DFT results

At the WC level, BaCaLaNbO<sub>6</sub> [Cm, No. 8] (remark: doubtful: the cell and its end members may not have kept one structure) shows an E<sub>mix</sub> (ref. Ba<sub>2</sub>LaNbO<sub>6</sub> and Ca<sub>2</sub>LaNbO<sub>6</sub>, both C2/m) of 13.35 meV per atom.